{"formula": "Nb6PtB7", "sg": "C2/c, monoclinic", "case": "well-separated dopants", "xc": "PBEsol", "density of states within about 0.4 eV of the Fermi level [states/eV per atom]": 0.357, "interaction energy of the pair (negative for attraction) [eV]": 0.052}
{"formula": "SrLaCu2As2", "sg": "P-3m1, trigonal", "case": "neutral Xe interstitial, 24-atom host supercell", "xc": "r²SCAN", "density of states within about 0.4 eV of the Fermi level [states/eV per atom]": 0.345}
{"formula": "Co2ZrSi2", "sg": "I4/mmm, tetragonal", "case": "Sr incorporated on the Zr sublattice, substitution level 1/5", "xc": "rSCAN", "density of states within about 0.4 eV of the Fermi level [states/eV per atom]": 0.516}
{"formula": "1T-PtSe2", "case": "Li incorporated on the Pt sublattice, substitution level 1/9", "xc": "LDA", "density of states within about 0.4 eV of the Fermi level [states/eV per atom]": 0.313}
{"formula": "SrAuSi", "sg": "P63/mmc", "case": "neutral Si-on-Au antisite, 24-atom cell", "xc": "HSE06", "remark": "doubtful", "density of states within about 0.4 eV of the Fermi level [states/eV per atom]": 0.312}
{"formula": "Ni5GeSi", "sg": "P4/mmm", "xc": "r2SCAN+SOC", "density of states within about 0.4 eV of the Fermi level [states/eV per atom]": 0.450}
{"formula": "Mg6IrBi2", "sg": "P31m", "xc": "r²SCAN", "density of states within about 0.4 eV of the Fermi level [states/eV per atom]": 0.289}
{"formula": "BaInTeO6", "sg": "P312, trigonal", "case": "neutral native Ba interstitial, 27-atom host supercell", "xc": "r²SCAN", "density of states within about 0.4 eV of the Fermi level [states/eV per atom]": 0.595}
{"formula": "Zr2CuGe4", "sg": "Cmcm, orthorhombic", "case": "Si incorporated on the Ge sublattice (site 3 of 4), x_Si = 12.5%", "xc": "HSE06", "density of states within about 0.4 eV of the Fermi level [states/eV per atom]": 0.234}
{"formula": "ScPd2Pb", "sg": "Fm-3m, cubic", "case": "Bi incorporated on the Pb sublattice, x_Bi = 12.5%", "xc": "PBEsol", "density of states within about 0.4 eV of the Fermi level [states/eV per atom]": 0.478}
{"formula": "MgY3Ag4", "sg": "P4/mmm, tetragonal", "xc": "LDA", "density of states within about 0.4 eV of the Fermi level [states/eV per atom]": 0.760}
{"formula": "Zr5Ru", "sg": "C2/m, monoclinic", "case": "Ti incorporated on the Zr sublattice (13-fold site), substitution level 1/30", "xc": "HSE06", "density of states within about 0.4 eV of the Fermi level [states/eV per atom]": 0.842}